Computed values

With r²SCAN on r²SCAN+rVV10 geometries, we obtain for an Al atom (bonded to 2 C and Cl, and to N of the surface) of intact adsorbed AlMe2Cl on bare AlN(10-10) (coverage 1.08 per nm²) (remark: at best metastable, as a reacted form is lower) a Bader effective charge of aluminum in the ground state of 2.32 e, an Al Bader charge (core-hole state, incl. hole charge) of 2.32 e and a Bader electron gain ΔN of the adsorbate in response to core ionization (overestimates the transferred charge) of 0.36.
With DFT-r2SCAN, we obtain for a complex of Si on the N site and a Mg atom occupying a Si lattice site in beta-silicon nitride (charge 0, Cs symmetry, local vibrational mode: the only one, mostly of atoms other than the defect's Si, in a phonon gap) (remark: its lab check passed, but had no case like this) a harmonic vibrational wavenumber of 800 cm-1 and a harmonic vibrational frequency with one ¹⁴N atom 1.87 Å from the defect's Si replaced by ¹⁵N of 792 cm-1.